DFT results

| compound | symmetry | method | remark | mixing energy relative to Nb₄Pd and Zr₄Pd in the Fmmm structure [meV per atom] |
|---|---|---|---|---|
| Pd₂NbZr₇ | Amm2, No. 38 | DFT-PBEsol | doubtful: the cell and its end members may not have kept one structure | 13.73 |